Computed values

When TiNb$_3$ [P4/nmm] is calculated with PBEsol, the computed VBM–CBM gap is 0.0 eV.
We ran PBEsol on CaPdRhP$_2$ [I$\bar{4}$m2] (fixed CaPdNiP$_2$ cell) and found that its ρλ along the c-axis is 10.26 10⁻¹⁶ Ω m².
When Hf$_2$V$_3$Pt [R$\bar{3}$m] (uniaxial strain ∥ [0001]: +1.5%, transverse dimensions constant) is calculated with OFR2, the computed VBM–CBM gap is 0.0 eV.
When CsNa$_2$P [R3m] is calculated with SCAN0, the computed VBM–CBM gap is 1.3 eV.
When N [Immm] (at 6 gigapascals) is calculated with r2SCAN+D3(BJ) (remark: doubtful: two programs disagree under rev-vdW-DF2), the unit cell dimension c is 4.190 Å.
We ran HSE06 on In$_2$PBi [I$\bar{4}$2d] (remark: doubtful: it includes the strain energy of another functional's geometry) and found that its formation energy is -0.2 eV/atom.
When SrAs$_2$O$_6$ [C2/m] (fixed SrV$_2$O$_6$ cell) is calculated with DSH, the computed VBM–CBM gap is 5.3 eV.
When Au$_5$In [P$\bar{6}$m2] is calculated with r2SCAN+SOC, the average volume per atom is 18 Å³/atom.
We ran r2SCAN on Ag$_3$In [Pmm2] and found that its computed VBM–CBM gap is 0.0 eV.
When MgAl$_2$O$_4$ spinel [Fd$\bar{3}$m] (+1.6% axial strain in the [110] direction) is calculated with HSE06, the computed VBM–CBM gap is 7.1 eV.
When FeC$_2$N$_2$S$_2$ [C2/m] (-0.75% axial strain in the [100] direction) is calculated with r2SCAN+rVV10 (remark: not the ground state; without LO-TO splitting), the ω$_{max}$(Γ) is 2157 cm-1.
When In$_2$SbN [P$\bar{4}$m2] is calculated with RPA@r2SCAN (remark: doubtful: it includes the strain energy of another functional's geometry), the energy relative to the composition-weighted average of InSb and InN in their F$\bar{4}$3m forms is 374.9 meV atom⁻¹.
When Sn$_2$SeS$_3$ [R$\bar{3}$m] (biaxial ε$_∥$ = -1.2%, (0001) plane) is calculated with r2SCAN, the average volume per atom is 24 Å³/atom.
When AcF$_2$I [P$\bar{3}$m1] (-1.6% axial strain in the [1$\bar{1}$00] direction) is calculated with r2SCAN+rVV10, the ΔE vs. the undeformed cell is 1.794 meV atom⁻¹ and the uniaxial normal stress (compression negative) is -1.518 GPa.
When Zn$_6$S$_3$Se$_2$Te [P3m1] (biaxial ε$_∥$ = -0.75%, (0001) plane) is calculated with PBEsol (remark: without LO-TO splitting), the ω$_{max}$(Γ) is 330 cm-1.
We ran PBEsol on KTaF$_6$ [R$\bar{3}$m] (fixed TlTaF$_6$ cell) and found that its lowest zone-center optical phonon frequency (negative if imaginary) is 14.90 cm-1, its relative permittivity ε$_r$ (electronic contribution, averaged over directions) is 2.045, its long-wavelength refractive index n$_∞$ averaged over polarisation directions is 1.430 and its birefringence Δn (n$_e$ − n$_o$) is 0.013.